PBEsol predicts that orthorhombic ZrSiO$_{4}$ (Cmmm) (with the lattice vectors of ZrGeO$_{4}$) has a mean distance to the closest neighbouring atom of 1.910 Å and a ⟨d⟩ from the Si site to its 6 NNs of 1.899 Å.
r2SCAN gives a sheet of TaSe$_{2}$ (+1.5% uniaxial strain along the shortest lattice vector) a DOS near E$_{F}$ (about ±0.2 eV) of 0.757 states/eV per atom.
PET-OMat-S (machine-learned potential) predicts that monoclinic HfNb$_{3}$Si$_{4}$ (Pm) has a lowest zone-center optical phonon frequency (negative if imaginary) of 132.6 1/cm.
rev-vdW-DF2 predicts that PbSi3C2Ge2 (P3m1) has a DOS near E$_{F}$ (about ±0.2 eV) of 0.173 states/eV per atom.